Calculated properties

We ran MS-PBEl on AuNb3Ta2 (Cmmm, orthorhombic) (remark: doubtful: it includes the strain energy of another functional's geometry) and found that its energy of mixing from Nb5Au and Ta5Au in the Cmmm structure is 6.808 meV/atom.